First-principles data

[WC] monoclinic TaW2Mo [C2/m]: density of states within about 0.2 eV of the Fermi level = 0.373 states/eV per atom, mean Fermi velocity = 7.579 10⁵ m/s
[r2SCAN+SOC] TaMo5 [Cmmm], +1% biaxial strain in the (001) plane: density of states within about 0.2 eV of the Fermi level = 0.478 states/eV per atom, energy relative to the unstrained cell = 4.344 meV/atom, mean in-plane stress, positive in tension = 4.132 GPa
[LDA] tetragonal Pd5Cd [P4/mmm]: density of states within about 0.2 eV of the Fermi level = 1.412 states/eV per atom
[HSE12s] trigonal GaAl3N3As [P3m1], under biaxial strain of -2.4% in the (0001) plane: density of states within about 0.2 eV of the Fermi level = 0.112 states/eV per atom, mean in-plane stress, positive in tension = -7.963 GPa
[vdW-DF2] ZrSnS3Te [P3m1]: density of states within about 0.2 eV of the Fermi level = 0.165 states/eV per atom
[LDA] rhombohedral Zr2BTe [R-3m]: density of states within about 0.2 eV of the Fermi level = 0.456 states/eV per atom, mean Fermi velocity = 4.812 10⁵ m/s
[r2SCAN+SOC] orthorhombic TaWTi [Amm2]: density of states within about 0.2 eV of the Fermi level = 1.068 states/eV per atom
[LDA] Zr2Ta2CN [P2/m]: density of states within about 0.2 eV of the Fermi level = 0.553 states/eV per atom
[HSE06] orthorhombic Mo5Pt [Cmmm], constrained to the V5Pt lattice: density of states within about 0.2 eV of the Fermi level = 0.698 states/eV per atom
[LDA] rhombohedral Sc2SeS [R-3m]: density of states within about 0.2 eV of the Fermi level = 0.478 states/eV per atom, mean Fermi velocity = 4.364 10⁵ m/s, shear modulus (Hill average) = 58.13 GPa, Young's modulus (Hill average) = 147.9 GPa, elastic constant C11 = 179.7 GPa, elastic constant C12 = 61.46 GPa
[rev-vdW-DF2] 1T-TiTe2 [P-3m1]: density of states within about 0.2 eV of the Fermi level = 0.503 states/eV per atom, mean Fermi velocity = 4.099 10⁵ m/s
[r2SCAN+D3(BJ)] orthorhombic SnCGeSi5 [Pmm2]: density of states within about 0.2 eV of the Fermi level = 0.059 states/eV per atom